rhombohedral Zr3CN in R3m, neutral V(N) center, 35-atom supercell, elemental reference states / r²SCAN / formation energy E_f 3.87 eV
orthorhombic ordered In0.625Al0.375As in P222, neutral Al(In) center (site 3 of 4), 32-atom supercell, elemental reference states / HSE06 (remark: doubtful: it includes the strain energy of another functional's geometry) / formation energy E_f -0.54 eV
trigonal Nb2MoAlC2 in P3m1, neutral Mo(Al) center (next to 6 Al, 3 Mo and 3 Nb), 48-atom supercell, elemental reference states / r²SCAN (remark: doubtful) / formation energy E_f 1.38 eV
hexagonal Ti4AuSiN2 in P-6m2, neutral Au(i) center, 32-atom supercell, elemental reference states / PBEsol / formation energy E_f 2.07 eV
CoPbO6At in P312, neutral F interstitial, 27-atom cell, from the pure elements / LDA (remark: doubtful: it includes the strain energy of another functional's geometry) / formation energy E_f -1.51 eV
Ba3In2O5Se in P4/mmm, neutral Ba vacancy (12-fold site), 33-atom cell, from the pure elements / r²SCAN / formation energy E_f 8.07 eV
tetragonal Ba2ZnGa4Si3 in P-4m2, neutral V(Si) center (4-fold site), 30-atom supercell, elemental reference states / r²SCAN / formation energy E_f -0.22 eV
monoclinic Zr2PtNiGe4 in Pm, neutral V(Pt) center, 32-atom supercell, elemental reference states / MACE-MPA-0 (machine-learned potential) (remark: doubtful: it relaxed to a cell whose proportions differ from the given one's by over 8%) / formation energy E_f 1.97 eV
trigonal HfTaS2Te2 in P3m1, neutral V(S) center (next to 3 Ta), 24-atom supercell, elemental reference states / PET-MAD-S 1.6 (machine-learned potential) (remark: doubtful: it includes the strain energy of another functional's geometry) / formation energy E_f 3.06 eV
LiSc2BiO6 in R3, neutral Sc vacancy (site 2 of 2), 40-atom cell, from the pure elements / MACE-MPA-0+D3(BJ) (machine-learned potential) / formation energy E_f 12.48 eV
Hf4VC5 in I4/mmm, neutral V-on-Hf antisite (site 1 of 2), 50-atom cell, from the pure elements / MACE-MPA-0 (machine-learned potential) / formation energy E_f 1.70 eV
tetragonal Mn2Au9Ag in P4/mmm, neutral Mn(Au) center (site 1 of 4), 24-atom supercell, elemental reference states / SOGGA (remark: not the ground state; doubtful: it includes the strain energy of another functional's geometry) / formation energy E_f 0.17 eV
monoclinic TiAlTa2C4 in P2/m, neutral V(Ta) center (site 2 of 2), 32-atom supercell, elemental reference states / LDA (remark: doubtful: it includes the strain energy of another functional's geometry) / formation energy E_f 7.52 eV
trigonal Ba3InSb2O9 in P-3m1, neutral V(O) center (next to 1 In and 1 Sb), 45-atom supercell, elemental reference states / PBEsol / formation energy E_f 3.49 eV
monoclinic SrS2 in C2/c, neutral V(S) center, 24-site supercell, μ_Sr at the Sr-rich limit / r²SCAN / formation energy E_f -1.58 eV
cubic AgTeF6 in Fm-3m, neutral F(i) center, 32-atom supercell, elemental reference states / r²SCAN / formation energy E_f 0.21 eV
AuAg in P-3m1, neutral Ag vacancy, 36-atom cell, Au-rich / SOGGA (remark: doubtful: it includes the strain energy of another functional's geometry) / formation energy E_f 1.18 eV
trigonal ordered Cd0.5Zn0.5S0.125Se0.875 in P3m1, neutral F(i) center, 48-atom supercell, elemental reference states / r²SCAN / formation energy E_f -1.80 eV
tetragonal Ti2Ta2Co in I4/mmm, neutral V(Ta) center, 25-atom supercell, elemental reference states / r²SCAN (remark: doubtful) / formation energy E_f 2.05 eV
AuNiSb in F-43m, neutral Au vacancy, 24-atom cell, from the pure elements / r2SCAN+SOC / formation energy E_f 0.53 eV
tetragonal YNb2Al4 in I4/mmm, neutral Al(Nb) center, 28-atom supercell, elemental reference states / HSE06 (remark: doubtful: it includes the strain energy of another functional's geometry) / formation energy E_f 0.68 eV
rhombohedral Ti2AlC in R3m, neutral V(Al) center, 64-atom supercell, elemental reference states / optB88-vdW (remark: doubtful: it includes the strain energy of another functional's geometry) / formation energy E_f 2.67 eV
cubic ScCu4Al in F-43m, neutral Sc(Cu) center, 24-atom supercell, elemental reference states / MS-PBEl (remark: doubtful: it includes the strain energy of another functional's geometry) / formation energy E_f 1.90 eV
triclinic Ti13Co2 in P-1, neutral V(Ti) center (site 2 of 7), 30-site supercell, μ_Ti at the Ti-rich limit / PBEsol / formation energy E_f 1.19 eV